First-principles data

crystal	symmetry	functional	spontaneous magnetization [T]	spin polarization P at the Fermi energy [%]
tetragonal Co4Cu	I4/m, tetragonal	r2SCAN	1.58	-68
rhombohedral Ti7Ni6	R-3m, rhombohedral	r2SCAN	0.20	18